Simulation summary

Crystal  Space group  Theory  Result
Zr4CuP  P4/mcc  PBEsol  coherence length without defects 141 nm; product of λ and the phonons' mean square energy 179 meV²; spread of the superconducting gap over the Fermi surface 44 %; London penetration depth without defects 80 nm; logarithmic mean energy of the phonons that couple 15.7 meV
B2 RhBe  -  PBEsol  coherence length without defects 3753 nm; product of λ and the phonons' mean square energy 314 meV²; London penetration depth without defects 26 nm; logarithmic mean energy of the phonons that couple 22.7 meV
YPtP  P6̄m2  PBEsol  coherence length without defects 870 nm; product of λ and the phonons' mean square energy 160 meV²; London penetration depth without defects 56 nm; logarithmic mean energy of the phonons that couple 13.3 meV
Zr₆CO₂  P3̄1m  PBEsol  coherence length without defects 10 nm; product of λ and the phonons' mean square energy 777 meV²; spread of the superconducting gap over the Fermi surface 17 %; London penetration depth without defects 99 nm; logarithmic mean energy of the phonons that couple 20.4 meV
RbAgF3  I4/mcm  PBEsol  coherence length without defects 919 nm; product of λ and the phonons' mean square energy 195 meV²; London penetration depth without defects 89 nm; logarithmic mean energy of the phonons that couple 14.5 meV
Y₂Pt₂Tl  P4/mbm  PBEsol  coherence length without defects 409 nm; product of λ and the phonons' mean square energy 69 meV²; spread of the superconducting gap over the Fermi surface 54 %; London penetration depth without defects 57 nm; logarithmic mean energy of the phonons that couple 8.9 meV
Nb2CS MAX phase  P63/mmc  PBEsol  coherence length without defects 96 nm; product of λ and the phonons' mean square energy 672 meV²; spread of the superconducting gap over the Fermi surface 32 %; London penetration depth without defects 49 nm; logarithmic mean energy of the phonons that couple 23.3 meV
ThRhSi₃  I4mm  PBEsol  coherence length without defects 2084 nm; product of λ and the phonons' mean square energy 256 meV²; London penetration depth without defects 59 nm; logarithmic mean energy of the phonons that couple 19.4 meV
SrGeN  P4/nmm  PBEsol  coherence length without defects 392 nm; product of λ and the phonons' mean square energy 269 meV²; spread of the superconducting gap over the Fermi surface 38 %; London penetration depth without defects 49 nm; logarithmic mean energy of the phonons that couple 13.4 meV
ZrTiTe₄  P2/m  PBEsol  coherence length without defects 3856 nm; product of λ and the phonons' mean square energy 97 meV²; London penetration depth without defects 72 nm; logarithmic mean energy of the phonons that couple 13.3 meV
CaHgIn₂  Cmcm  PBEsol  coherence length without defects 560 nm; product of λ and the phonons' mean square energy 60 meV²; spread of the superconducting gap over the Fermi surface 24 %; London penetration depth without defects 48 nm; logarithmic mean energy of the phonons that couple 7.3 meV
LaTe3  Cmcm  PBEsol  coherence length without defects 936 nm; product of λ and the phonons' mean square energy 57 meV²; spread of the superconducting gap over the Fermi surface 86 %; London penetration depth without defects 44 nm; logarithmic mean energy of the phonons that couple 9.2 meV
La₄Th  I4/mmm  PBEsol  coherence length without defects 17 nm; product of λ and the phonons' mean square energy 90 meV²; spread of the superconducting gap over the Fermi surface 22 %; London penetration depth without defects 69 nm; logarithmic mean energy of the phonons that couple 6.8 meV
LuRh₃B₂  P6/mmm  PBEsol  coherence length without defects 129 nm; product of λ and the phonons' mean square energy 386 meV²; spread of the superconducting gap over the Fermi surface 108 %; London penetration depth without defects 52 nm; logarithmic mean energy of the phonons that couple 12.2 meV
lanthanum platinum borocarbide  I4/mmm  PBEsol  coherence length without defects 86 nm; product of λ and the phonons' mean square energy 952 meV²; spread of the superconducting gap over the Fermi surface 97 %; London penetration depth without defects 52 nm; logarithmic mean energy of the phonons that couple 22.0 meV
LaMgAg  P6̄2m  PBEsol  coherence length without defects 159 nm; product of λ and the phonons' mean square energy 80 meV²; spread of the superconducting gap over the Fermi surface 20 %; London penetration depth without defects 79 nm; logarithmic mean energy of the phonons that couple 8.7 meV